Q: What does GGA-PBEsol give for CsCl-type CsBr (Pm-3m) (-1.6% biaxial strain in the (110) plane)?
A: The V/N is 38 A^3/atom.

Task: estimate the GFN1-xTB (tight binding) result for Ga4SbAs3 (Cm, no. 8) (+1.5% uniaxial deformation along [001]).
Answer: V/N 25 A^3/atom